{"formula": "GeSb4SnTe8", "case": "freestanding sheet, uniaxial strain of +1% parallel to the shortest primitive vector", "xc": "rev-vdW-DF2", "calculated smallest direct gap [eV]": 0.852}
{"formula": "Cl2K5PS4", "sg": "Amm2", "xc": "HSE06 hybrid DFT", "calculated smallest direct gap [eV]": 4.007}